Computed values

| Crystal | Case | Theory | Remark | Stable charge with the Fermi level at the VBM of orthorhombic HfO2 [e] | Stable charge with the Fermi level at the CBM of orthorhombic HfO2 [e] |
|---|---|---|---|---|---|
| interstitial O near the interface of orthorhombic HfO2(100) on amorphous SiO2 | 0.1 Å into the orthorhombic HfO2 from interface 1, bonded to 1 Hf + 1 O at charge +1, bonded to 1 Hf + 1 Si at charge -2 | TASK | one site in one model; shallow levels aren't counted | 1 | -2 |